- rhombohedral Bi2Te3 (R-3c, #167): GGA-PBEsol theoretical smallest direct gap 0.603 eV [experiment: Bi2Te3 (R-3m): smallest direct gap 0.18 eV]
- tetragonal ordered W0.75Mo0.25O3 (I4mm, #107), at 12 GPa: GW (G0W0 from HSE06) theoretical smallest direct gap 1.493 eV